First-principles data

| crystal | case | functional | remark | upper limit of log10 k∞ (k∞ in s⁻¹) at 200 °C | upper limit of log10 k∞ (k∞ in s⁻¹) at 300 °C | upper limit of log10 k∞ (k∞ in s⁻¹) at 400 °C |
|---|---|---|---|---|---|---|
| the gas-phase reaction Al(Me-amd)3 → Al(Me-amd)2 + Me-amd | Me-amd: N,N'-dimethylacetamidinato | a collision-limit estimate on ωB97M(2)//PBE0-D3(BJ) | not checked against measurements | -31.1 | -22.0 | -15.7 |